- (2×1) oxygen-covered W(110) surface (½ ML in threefold sites), reaction Hf(NMe2)4 → C8H23HfN4* + H* (by C-H scission, on the surface's metal atoms; Hf(NMe2)4 = tetrakis(dimethylamido)hafnium), 1.13 nm² supercell, gas pressure 10 Pa: transition-state theory on rev-vdW-DF2//r2SCAN+rVV10 (remark: this method missed its lab check on sticking probabilities; assumes that the H is carried off; the adsorbed molecule has a nearly broken bond; with estimated vibrations) lg(r_net / s⁻¹) per site, competing pathways excluded, T = 150 °C 4.1, lg(r_net / s⁻¹) per site, competing pathways excluded, T = 250 °C 4.1, lg(r_net / s⁻¹) per site, competing pathways excluded, T = 350 °C 4.0, lg(r_net / s⁻¹) per site, competing pathways excluded, T = 450 °C 4.0
- am-InGaZnO4, O atom (bonded to 1 In, 1 Ga and 2 Zn; 2.92 Å from the defect) at an O vacancy (charge 0; the missing O was bonded to 2 In and 2 Ga; nearest metals In at 1.6 Å, Ga at 2.0 Å, Ga at 2.4 Å, In at 2.6 Å and Zn at 2.9 Å): r²SCAN (remark: not checked against measurements; a learned potential made the glass; with the core hole its sign may differ) initial-state O 1s core-level binding energy shift relative to the O average in the defect-free film 0.55 eV, initial-state contribution to the O 1s binding energy shift, referenced to the same atom with no defect present 0.19 eV